IrSi (iridium monosilicide) (Pnma), Al(Si) center by DFT (r2SCAN) → Bader charge of Al 2.19 e, magnetic moment of Al 0 μB, relaxation volume 1.7 Å³, shortest Al-Ir distance 2.50 Å, shortest Al-Si distance 2.71 Å
Si2H6* → SiH3SiH2* + H* on Si-terminated HfSi(210) (b < c < a) by RPBE//rev-vdW-DF2 (remark: not checked against measurements; an adsorbate has partly split) → reaction energy (each species adsorbed separately) -0.15 eV
zinc-blende GaAs (F-43m), N on As's site next to Si on Ga's site, charge 0, spin 1/2, about Cs symmetry, nucleus: Ga with 4 As at 2.45 to 2.48 Å, 7.59 Å from the atom with the most spin, mean of 2 alike by PBEsol on HSE06 geometries (remark: this charge is never the stable one; probably depends on the cell's size) → net spin on the atom (in its Voronoi cell) 0.017 electrons
wurtzite GaN (P63mc), B on Ga's site next to F on N's site, charge +1, spin 1/2, about C1 symmetry, nucleus: N with 4 Ga at 1.94 to 1.96 Å, 1.96 Å from the atom with the most spin by hybrid DFT (HSE06) (remark: this charge is never the stable one) → principal ¹⁴N hyperfine value (smallest in size) 21.3 MHz, principal ¹⁴N hyperfine value (middle in size) 21.4 MHz, principal ¹⁴N hyperfine value (largest in size) 27.9 MHz, core-polarization part of the isotropic ¹⁴N hyperfine coupling -1.68 MHz
sapphire (aluminium oxide), (V(O) + Ga(Al)) complex, N↑ − N↓ equivalent to 0 μB at q = 0 and 1 μB at q = -1 by hybrid DFT (HSE06) (remark: such energies were too low in their lab check) → vertical photoionization energy (electron release from charge -1) 2.56 eV, vertical emission energy if radiative (hole capture at charge -1) 5.55 eV
ferroelectric orthorhombic hafnium dioxide, (Si(Hf) + Sc(Hf)) complex, charge 0, spin 1/2, about C1 symmetry, nucleus: Hf with 7 O at 2.03 to 2.29 Å, 4.77 Å from the atom with the most spin by PBEsol on HSE06 geometries (remark: a lower, rearranged state exists; the electron may be partly the host's own; the isotropic part lacks core polarization) → isotropic ¹⁷⁷Hf hyperfine coupling a 2.20 MHz, axial ¹⁷⁷Hf hyperfine coupling b (A∥ = a + 2b) 0.51 MHz
a-InGaZnO (In:Ga:Zn = 2:3:1), In atom (bonded to 5 O and 1 H; to 6 O without the defect; 2.25 Å from the defect) at an O vacancy holding one H (charge +1; as H on metal; the missing O was bonded to 1 In and 2 Ga; nearest metals Ga at 1.8 Å, In at 2.2 Å, Ga at 2.5 Å, Ga at 3.4 Å and Ga at 3.8 Å) by DFT (r2SCAN) (remark: not checked against measurements; a learned potential made the glass; without the cell's charged background, about 0.2 eV higher per unit of positive charge; with the core hole its sign may differ) → initial-state In 1s binding-energy shift (relative to its element's mean in the defect-free film) 0.24 eV, initial-state In 1s binding-energy shift (relative to the same atom without the defect) 0.08 eV
reactant complex (RC) for the ligand-exchange reaction NbH2Cl3 + AlH3 → NbH3Cl2 + AlH2Cl in the gas phase, singlet spin state by ωB97X-D3(BJ) → entropy at 298 K and 1 bar relative to the separated reactants -160.2 J/(mol K), Nb-Al distance (additional bond between the two reactants) 2.79 Å, Nb-Al Mayer bond order (additional bond between the two reactants) 0.52, H-Al distance (additional bond between the two reactants) 1.72 Å, H-Al Mayer bond order (additional bond between the two reactants) 0.41, total Hirshfeld charge on the first reactant's atoms 0.03 e
bare In0.5Ga0.5As(110), C atom (bonded to 3 H and C; one of 2 alike) of intact adsorbed acetylacetone (enol), coverage 0.69 per nm² by PBEsol ΔSCF on r2SCAN+rVV10 geometries (remark: not checked against measurements; the alloy is an ordered stand-in; less sure, as electrons probably drifted into a level that the hole pulls down) → core-level C 1s binding-energy shift (relative to C bonded to 3 H and C in gaseous Hacac, a mean over 2 such atoms) -0.78 eV
Zn at the Ir Σ3 (111)[1-10] symmetric tilt GB (fcc), 0.77 nm² per solute atom by RPBE (remark: the same calculation in r2SCAN missed its lab check) → segregation energy from a substitutional site in bulk Ir (negative if bound) (most stable site) -0.19 eV
an extra In atom in amorphous Al2O3, charge +1, mean over cells by r2SCAN+rVV10 on r2SCAN geometries (remark: not checked against measurements; a learned potential made the glass; a lower path may be missing) → barrier to migrate 10 Å from its lowest site 3.70 eV
splitting of the silicon–chlorine bond of Si(SiH3)3–Cl (a cluster mimicking silicon etched with a halogen) by HF2⁻ in water, associative attack at 1 molar etchant, with 4 more water molecules included explicitly by ωB97M-V/SMD//B3LYP-D4 (remark: this method missed its lab check; rough, as its top isn't a saddle) → Gibbs energy barrier at 25 °C (largest rise from the reactants or any minimum reached first) 20.5 kJ/mol, log10 of the Eyring rate per bond in s⁻¹ (25 °C, 1 mol/L of etchant) 9.2, log10 of the second-order Eyring rate constant per bond in L mol⁻¹ s⁻¹ (25 °C, dilute limit) 9.2
Be-doped Σ9 (114)[1-10] symmetric tilt grain boundary in bcc Mo, 0.84 nm² per solute atom by DFT (PBEsol) (remark: the same calculation in r2SCAN missed its lab check) → segregation energy from a substitutional site in bulk Mo (negative if bound) (most stable site) -1.13 eV
amorphous In-Ga-Zn oxide (In:Ga:Zn = 1:1:2), Ga atom (bonded to 5 O at 1.83 to 2.29 Å), defect-free, quenched sample 8 by r2SCAN with semicore states (remark: such values missed their lab check; a learned potential made the glass) → quadrupole coupling C_Q of ⁷¹Ga 17.6 MHz
reaction HfCp2Cl2* → HfCpCl2* + (Cp)* on Hf/N-terminated HfN(100) by RPBE//rev-vdW-DF2 (remark: DFT didn't follow the whole path) → activation barrier from the adsorbed reactant 1.12 eV, energy of the transition state relative to the gas-phase reactant 0.52 eV
gas-phase silylation reaction CoCl2 + SiH2Cl2 → Co(SiHCl2)Cl + HCl by transition-state theory with Eckart tunneling on ωB97M-V//ωB97X-D3(BJ) (remark: not checked against measurements) → log10 of the reaction probability per collision (100 °C, high-pressure limit) -21.4, log10 of the reaction probability per collision (200 °C, high-pressure limit) -17.6, log10 of the reaction probability per collision (300 °C, high-pressure limit) -15.1, log10 of the reaction probability per collision (400 °C, high-pressure limit) -13.3
Hf0.5Zr0.5O2:Pr (Pca2₁, 12.5% cation-site substitution, 3.12% of O sites vacant for charge balance), zero stress, one Hf14Zr14Pr4O62 special quasirandom structure (SQS) by r2SCAN+rVV10 → density 7.947 g/cm³, effective polar phonon frequency 283 cm-1
HF2⁻-induced Si–C bond scission in Si(OH)3–CH3 (low-k OSG cluster model) in aqueous solution, associative attack at 1 molar etchant, with 4 more water molecules included explicitly by ωB97M-V/SMD//B3LYP-D4 (remark: this method missed its lab check) → gas-phase electronic part of the Gibbs energy barrier at 25 °C 32.5 kJ/mol, continuum solvation part of the Gibbs energy barrier at 25 °C 56.5 kJ/mol, zero-point part of the Gibbs energy barrier at 25 °C 8.5 kJ/mol, thermal enthalpy part of the Gibbs energy barrier at 25 °C -3.0 kJ/mol, entropic (-TΔS) part of the Gibbs energy barrier at 25 °C 58.5 kJ/mol
NH3-assisted Zr-O hydrolysis step in aqueous etching of ZrO2 (modeled by the Zr(OH)3-OZr(OH)3 cluster), microsolvated by 3 additional H2O, c(etchant) = 1 mol/L, bond hydrolysis by ωB97M-V/SMD//B3LYP-D4 (remark: this method missed its lab check; includes the metal's uptake of water; the metal may hold too few waters; forms with a further bridge, which can be much lower, were left out) → Gibbs energy of the reactant complex relative to the separated reactants (25 °C) -95.0 kJ/mol, Gibbs energy of the product complex relative to the separated reactants (25 °C) -48.3 kJ/mol
3C-SiC (F-43m), Fe on C's site, charge +3, 3 unpaired electrons, Fe relaxed off the site, like an interstitial beside a vacancy, no free-carrier scattering by HSE06 (partly with r2SCAN force constants) + T-matrix and Boltzmann transport (remark: the same calculation in r2SCAN missed its lab check on dopants that give free carriers; the defect's scattering is probably a little low; leaves out scattering by the defect's spin or reorientation; may not be converged in the phonon mesh; from a small supercell, whose images affect the defect strongly) → lattice thermal conductivity at 300 K (1e17 defects/cm³) 537 W/(m K), lattice thermal conductivity at 300 K (1e18 defects/cm³) 508 W/(m K), lattice thermal conductivity at 300 K (1e19 defects/cm³) 370 W/(m K), lattice thermal conductivity at 300 K (1e20 defects/cm³) 179 W/(m K)
CHCN on the θ-CuAl2(101) surface terminated by Al and Cu by rev-vdW-DF2 → shortest bond from adsorbate C to surface Al 2.02 Å, shortest bond from adsorbate C to surface Cu 2.10 Å, shortest bond from adsorbate N to surface Al 1.91 Å, C-H bond length within the adsorbate 1.09 Å, C-C bond length within the adsorbate 1.36 Å, C-N bond length within the adsorbate 1.20 Å
amorphous InZnO_x (In/Zn = 1/2), Zn atom (neighbours O at 1.94, 2.03, 2.08, 2.11 and 2.16 Å; nearest metal Zn at 2.68 Å; 2.79 Å from the defect) at interstitial H (charge +1; as a hydroxyl; nearest metals Zn at 2.2 Å, In at 2.5 Å, In at 2.7 Å, Zn at 2.8 Å and Zn at 2.9 Å) by DFT (r2SCAN) (remark: such values missed their lab check; a learned potential made the glass) → quadrupole coupling C_Q of ⁶⁷Zn -13.9 MHz, field-gradient asymmetry η 0.78
clean Co(0001) surface, O atom (bonded to O, and to Co of the surface; one of 2 alike) of intact adsorbed O3, surface coverage 1.19 nm⁻² by r2SCAN on r2SCAN+rVV10 geometries (remark: at best metastable, as a reacted form is lower) → Bader charge of O (ground state) -0.46 e, Bader charge of O (with the core hole, counting its charge) -0.33 e, local spin moment of O (ground state) 0.21 μB, local spin moment of O (with the core hole) 0.02 μB, adsorbate's gain of Bader electrons with the core hole (which overstates the charge transfer) 0.78
ligand-exchange equilibrium [Ta(C2O4)(OH)4]⁻ + C2H2O4 ⇌ [Ta(C2O4)2(OH)2(H2O)]⁻ + H2O in water, ligand, in any protonation state: oxalate by ωB97M-V/SMD//B3LYP-D4 with 12 explicit outer waters (remark: not checked against measurements, and ωB97M-V/SMD's mean absolute error on binding constants is 2.5 log units) → log10 of the equilibrium constant at 25 °C 4.8, standard Gibbs energy of reaction at 25 °C -27.1 kJ/mol
intermediate in the aqueous cleavage of the Si-Si bond of Si(OH)3-Si(GeH3)3 (a cluster model of SiGe) by water, 3 further explicit waters, in pure water, direct path with no adduct; at this point: with the bond broken and a new group on the center by B3LYP-D4/C-PCM → Si-Si distance (bond to the leaving group) 4.305 Å
ZrSiO4 (I41/amd), vacancy of Zr next to interstitial H, charge -3, C1 symmetry by PBEsol at r2SCAN's lattice → bond length H-O (at the defect) 0.994 Å, distance H···O (to the nearest acceptor that the defect's H faces) 2.067 Å
aqueous-phase Si–N bond scission by HF + H3O⁺ in the SiCN model cluster SiF3-N(CH3)2, 3 extra explicit H2O, [preassociated etchant] = 1 M, associative alternative to the lowest-energy path found by PBE0-D3(BJ)/SMD//B3LYP-D4 (remark: this method missed its lab check; ωB97M-V's Si-N barriers are far below those from measured etch rates) → Gibbs energy barrier at 25 °C (largest rise from the reactants or any minimum reached first) 73.2 kJ/mol
inward phosphorus diffusion at NbSi2(10-12) (Si-terminated), 1.0 P atoms per nm², from the lowest-energy adsorption site to the lowest-energy subsurface site at depth ≤ 2.15 Å by r2SCAN+rVV10 on rescaled rev-vdW-DF2 geometries (remark: not checked against measurements; the saddle leads to a state with a displaced host atom) → overall barrier (without zero-point energy) 3.81 eV
AlSb:Cd (F-43m, N_Cd = 2.7×10²⁰ cm⁻³, 1.56% of Al sites), periodically arranged neutral impurities, cell dimensions from r2SCAN+rVV10 for the undoped crystal, no spin-orbit interaction by DFT (r2SCAN) (remark: not checked against measurements) → Fermi level below the valence band edge (undoped host with as many holes in rigid bands) 0.110 eV, density of states at the Fermi level (undoped host with as many holes in rigid bands) 3.7e+21 per eV per cm³
amorphous hydrogenated silicon carbide (a-SiC:H) containing 42 at.% hydrogen (Si40C44H60 model), reaction Si-H + H2S → Si-SH + H2 of one molecule with one Si-H bond, representative 1.48 Å bond, attacked Si with 1 H, 1 C and 2 Si neighbours, leaving H with 1 Si neighbours by PBE0-D3(BJ) on r2SCAN+rVV10 geometries (remark: the same calculation in r2SCAN+rVV10 missed its lab check on reaction energies; the glass is a bond-switching model) → reaction energy (from the free gas and the empty glass, with the by-product removed to the gas, negative if favourable) 0.25 eV
TaN (P-62m), Cr on Ta's site, the lowest of the inequivalent sites by optB86b-vdW on r2SCAN geometries (remark: not checked against measurements; may not be converged with the cell's size) → solution energy (against bulk Cr and bulk Ta) 1.78 eV
(110)-oriented silicon in which every top surface atom carries one H atom, etch step Cl2(g) → Cl (on the site's neighbour Si) + Cl (on the site's own Si), with the surface's Si-Si parted (the first reaction of Cl2 near the Si-Si back bond of (*Si)(*SiH)2SiH), 1.25 nm² supercell by rev-vdW-DF2//r2SCAN+rVV10 (remark: r2SCAN+rVV10 missed its lab check on barriers; another bond may react more easily) → activation barrier (from the adsorbed state) 0.47 eV, transition-state energy (relative to the separated reactants) 0.23 eV, reverse barrier 2.60 eV, overall barrier (largest rise from any state to a later one) 0.47 eV